NH2 adsorbed on Ir(211) precovered with 9.1 NH per nm², 1.09 nm² cell by rev-vdW-DF2 (remark: this method missed its lab check on clean surfaces; the layer rearranges into a higher form than its reference, and a lower one may exist) -> energy of formation from NH₃(g) and H₂(g) -0.16 eV, ΔΔE_ads vs. clean surface (positive = weaker binding) 1.14 eV
Sc(cyclo[CCHCHCHCH])(Me-amd)Cp adsorbed on Al/Sc-terminated Al3Sc(111), Me-amd: N,N'-dimethylacetamidinate by r2SCAN+rVV10//rev-vdW-DF2 (remark: the same calculation in rev-vdW-DF2 missed its lab check) -> formation energy ΔEf with respect to solid scandium and gaseous CH₄, NH₃ and H₂ 12.32 eV
CCC on Ni/Si-terminated NiSi(111) by optB88-vdW//rev-vdW-DF2 (remark: the same calculation in rev-vdW-DF2 missed its lab check) -> energy of formation from CH₄(g) and H₂(g) 5.32 eV
extra H atom at an interstitial site near the amorphous HfO₂/amorphous In₂O₃ interface, amorphous In₂O₃ layer, 6.8 Å away from interface 2, bonded to 1 oxygen when the charge is +1 and to 2 indium when it is -1, Fermi level at the top of the valence band of amorphous In₂O₃, with respect to H₂ molecules by HSE (remark: one site in one model; its depth differs with its charge; not checked against measurements) -> defect formation energy in charge state -1 4.26 eV
peroxide defect formed by hole self-trapping (charge state +2) in low-density a-InGaZnO₄ (5.53 g/cm³), on atoms within a few Å of an O site at the top of the valence band, originally bonded to Zn at 1.92 Å, Zn at 1.93 Å, Zn at 2.03 Å, In at 2.13 Å, Fermi level at the conduction band minimum, against the perfect film by HISS (remark: a learned potential made the glass; not checked against measurements, and a related check on crystals missed; one site in one model) -> formation energy in charge state +2 4.59 eV
one N atom replacing one O atom in a-In₂O₃, on a threefold O site with In neighbors at 2.09, 2.10 and 2.17 Å in the pristine host, Fermi energy at the conduction band edge, with respect to ½N₂ and ½O₂ by r²SCAN (remark: a learned potential made the glass; not checked against measurements, and a related check on crystals missed; a single hole may be bound too weakly; one site in one model) -> formation energy in charge state 0 4.44 eV
CH₂NH₂ adsorbed on the Mo(111) surface by RPBE//rev-vdW-DF2 (remark: the same calculation in rev-vdW-DF2 missed its lab check) -> energy of formation from CH₄(g), NH₃(g) and H₂(g) 0.92 eV
chain-C6 adsorbed on Co/Si-terminated CoSi(100), chain-C6: a chain of bare carbon atoms by rev-vdW-DF2 (remark: this method missed its lab check) -> energy of formation from CH₄(g) and H₂(g) 11.43 eV
Rh(CH2CHCH2)2 adsorbed on Rh(211) by RPBE//rev-vdW-DF2 (remark: the same calculation in rev-vdW-DF2 missed its lab check) -> reaction energy of formation from solid rhodium, gaseous CH₄ and gaseous H₂ 5.97 eV
O-site N in amorphous In-Ga mixed oxide ([In]:[Ga] = 2:1), site: O, original coordination: 2 Ga (1.85, 1.87 Å) + 1 In (2.30 Å), Fermi level: CBM, reference states: ½N₂ and ½O₂ by HISS (remark: a learned potential made the glass; not checked against measurements, and a related check on crystals missed; a single hole may be bound too weakly; one site in one model; may include the glass's own relaxation) -> formation energy in charge state 0 4.39 eV
CHC(O)NC adsorbed on the Ru(101̄5) surface by r2SCAN+rVV10//rev-vdW-DF2 (remark: the same calculation in rev-vdW-DF2 missed its lab check) -> ΔEf [CH₄(g)/NH₃(g)/H₂O(g)/H₂(g) reference] 4.18 eV
Cl on O's site in amorphous Ga-Zn oxide (Ga:Zn = 1:2), at an O site originally bonded to Ga at 1.89 Å, Zn at 1.96 Å, Zn at 2.01 Å, Zn at 2.02 Å, Fermi level at the conduction band minimum, against ½Cl2 and ½O2 by HISS (remark: a learned potential made the glass; not checked against measurements; one site in one model) -> formation energy in charge state +1 2.19 eV